| formula | case | functional | remark | net Bader charge on the adsorbate [e] | work function change on adsorption [eV] |
|---|---|---|---|---|---|
| Ir(111) with adsorbed Si2Cl6 and no other surface species or termination layer | coverage 0.98 per nm², intact | r²SCAN+rVV10 | at best metastable, as a reacted form is lower in r2SCAN+rVV10 | -0.01 | -0.52 |